Calculated properties

## cyclo[CH2CH2CH2CHCH2CH2CHCH] adsorbed on Si-terminated PtSi(011) (axes b < a < c)
optB88-vdW//rev-vdW-DF2 results
remark: the same calculation in rev-vdW-DF2 missed its lab check
formation energy relative to CH4(g) and H2(g): 5.38 eV

## pristine NiSi(010) in the Pnma setting with b as the smallest lattice parameter, Cl atom (bonded to Hf, and to Ni of the surface; one of 2 alike) of intact adsorbed HfCl4, coverage 0.89 per nm²
r2SCAN ΔSCF on r2SCAN+rVV10 geometries results
remark: not checked against measurements; the thin slab distorts; the surface is metastable, as it has a lower form
Cl 2p3/2 core-electron binding energy shift (ΔCEBE) relative to Cl bound to Hf in an isolated HfCl4 molecule once the adsorbate-free substrate's work function is added: -2.45 eV
Cl 2p3/2 initial-state shift vs. Hf-bound Cl in HfCl4(g), adsorbate-free surface work function added: -0.16 eV
final-state contribution to the Cl 2p3/2 core-level shift relative to Cl bonded to Hf in gas-phase HfCl4, with the work function of the adsorbate-free surface added: -2.29 eV

## unsupported (210) nanosheet comprising 8 cationic layers of antipolar Pbca-Hf0.5Zr0.5O2, indexed on a 10.0 × 5.2 × 5.1 Å cell, Hf and Zr in alternate planes, bare
r2SCAN+rVV10 results
remark: not checked against measurements
mean d(M–O_2c) on the higher-E_vac face: 1.99 Å
average Bader charge of 2-fold cation-coordinated oxygen at the higher-vacuum-level surface: -1.26 e
mean d(M–O_3c) on the higher-E_vac face: 2.11 Å
average Bader charge of 3-fold cation-coordinated oxygen at the higher-vacuum-level surface: -1.31 e

## tetragonal (P42/nmc) HfO2 with Co on 6.25% of the cation sites and compensating vacancies on 3.12% of the O sites, stress-free, one quasi-random Hf30Co2O62 cell
r2SCAN results
remark: not checked against measurements; the tetragonal cell is distorted, and is tetragonal only on average
pseudocubic short-axis length: 5.069 Å
b_pc (a_pc ≤ b_pc ≤ c_pc): 5.073 Å
pseudocubic long-axis length: 5.159 Å

## otherwise H-covered Si(111), reaction SbH3(g) → SbH2* + H* (dissociative adsorption) at two neighbouring top atoms (bare Si and bare Si), 1.15 nm² cell
r2SCAN+rVV10 results
remark: this method missed its lab check on barriers; no saddle was found; the barrier from the intact adsorbed state is unknown
activation energy relative to the initial point of the path: 0.00 eV

## cubic titanium(III) nitride in Fm-3m, free-standing 1.8 nm thick (110) film, 12 atomic layers, 300 K, current along [1-10]
RPBE on rescaled r2SCAN geometries results
remark: not checked against measurements; functionals differ widely on its moments
ballistic electrical conductance per unit width with a rigid -0.2 eV shift of the Fermi level: 16.9 G₀/nm
ballistic electrical conductance per unit width with a rigid -0.1 eV shift of the Fermi level: 17.1 G₀/nm
ballistic electrical conductance per unit width with a rigid +0.1 eV shift of the Fermi level: 19.4 G₀/nm
ballistic electrical conductance per unit width with a rigid +0.2 eV shift of the Fermi level: 19.8 G₀/nm

## amorphous Al2O3 surface bearing 7.2 OH groups per nm², reaction Mo(MeCp)(CO)2(NO) → Mo(MeCp)(CO)(NO)* + CO (Mo(MeCp)(CO)2(NO) = dicarbonyl(methylcyclopentadienyl)(nitrosyl)molybdenum) at a full inhibitor layer of (dimethylamino)trimethylsilane (bound by SiMe3(NMe2) + H* → SiC3H9* + C2H7N; 2.7 per nm²), 1.11 nm² cell
r2SCAN+rVV10 results
remark: an unconfirmed saddle; one patch of a glass that a learned potential made; the slab has a lower form
q_Bader of the reacting O atom at the transition state: -1.45 e
q_Bader of the reacting Mo atom at the transition state: 1.59 e
q_Bader of the reacting C atom at the transition state: 1.12 e

## the reaction Ru(CH2CHCH2)2* → Ru(CH2CHCH2)* + CH2CHCH2* on Ru(0001)
rev-vdW-DF2 results
remark: this method puts whole depositions too far uphill
surface reaction energy ΔE, each adsorbate in its own cell: -0.13 eV

## a 3-layer stack of MoS2 in AbA BcB CbC stacking, sites lettered from the bottom, anions in capitals
r2SCAN+rVV10 results
unit-cell parameter frozen at the single-layer value: 3.171 Å

## silicon–potassium neutral-atom pair in isolation, lowest electronic state found, relative to the separate atoms
scalar-relativistic MP2 results
remark: not checked against measurements
interaction potential at an internuclear distance of 1 Å: 83.07 eV
interaction potential at an internuclear distance of 1.1 Å: 55.06 eV
interaction potential at an internuclear distance of 1.2 Å: 36.74 eV
interaction potential at an internuclear distance of 1.3 Å: 24.67 eV
interaction potential at an internuclear distance of 1.4 Å: 16.92 eV
interaction potential at an internuclear distance of 1.5 Å: 11.85 eV

## silicon dangling bond back-bonded to three oxygen atoms near the interface of SiO2 with Si(001), 3.1 Å into the amorphous SiO2 from interface 1, total charge +1, reaction: Si-H + H on an anion → bare Si + H2
HSE06 + transition-state theory with a kT/h prefactor results
remark: one path at one site in one model; the H2 is bound to the site; this method missed its lab check
log10(k_f/s⁻¹) with zero-point energy correction at 125 °C: 0.3
log10(k_f/s⁻¹) with zero-point energy correction at 400 °C: 5.7
log10 of the reverse-reaction rate per second with zero-point vibrational energy correction, 125 °C: 10.4
log10 of the reverse-reaction rate per second with zero-point vibrational energy correction, 400 °C: 11.6

## Mo(110) (clean surface), reaction [C2H5O]* + Mo(CO)6 → [C2H5O]Mo(CO)5* + CO at a full inhibitor layer of ethanol (bound by EtOH → C2H5O* + ½ H2; 5.9 per nm²), less one molecule per cell,, 1.54 nm² cell, gas at 10 Pa
transition-state theory on optB88-vdW//r2SCAN+rVV10 results
remark: not checked against measurements; a structure isn't fully relaxed; an upper limit; from a constrained structure, not a true saddle; other bonds change too; the reference layer relaxed to a lower form; the true top may be higher; with estimated vibrations
activation energy for reaction out of the adsorbed state from the Arrhenius equation at 250 °C: 3.85 eV
log10 k_fwd (k_fwd in s⁻¹, adsorbed reactant) at 250 °C: -24.0
log10 of the reaction probability at 250 °C: -16.9

## bare monoclinic HfO2(-111), ordered monolayer of the carboxylic acid C12H24O3 (R-COOH → RCOO* + H*, R = 11-hydroxyundecyl, H* on a surface anion), 4.58 molecules per nm², 2 per cell
optB88-vdW on rev-vdW-DF2 geometries results
remark: this kind of calculation missed its lab check; such changes were mostly too negative
Φ_coated − Φ_uncoated (step in E_vac at zero band bending): -0.50 eV

## N on O's site in amorphous In-Ga-Zn oxide (In:Ga:Zn = 2:1:3), charge +1, as N bonded to an O, with O bonded to Zn at 1.96 Å, Ga at 2.08 Å, and N bonded to In at 2.10 Å, In at 2.23 Å, In at 2.29 Å
r2SCAN results
remark: a learned potential made the glass
r(O–N): 1.523 Å
maximum harmonic wavenumber ν̃_max of the defect atoms, host held fixed: 775 1/cm
net atomic charge of that O from Bader analysis: -0.89 e
net atomic charge of that N from Bader analysis: -0.88 e

## gas-phase reaction Al(N(CH3)2)2(CH3O) → Al(N(CH3)2)(CH3O) + N(CH3)2
ωB97M-V//PBE0-D3(BJ) results
remark: not checked against measurements
enthalpy of reaction at 298 K: 388.2 kJ/mol

## gaseous AlCl3(NH3), name: amminetrichloroaluminium
binary-encounter-Bethe (BEB) theory on Hartree-Fock orbitals with an ωB97M-V threshold results
remark: not checked against measurements
total electron impact ionisation cross-section at 12 eV: 0.127 Å²
total electron impact ionisation cross-section at 15 eV: 1.89 Å²
total electron impact ionisation cross-section at 20 eV: 5.44 Å²
total electron impact ionisation cross-section at 30 eV: 10.2 Å²
total electron impact ionisation cross-section at 50 eV: 14.0 Å²
total electron impact ionisation cross-section at 70 eV: 14.6 Å²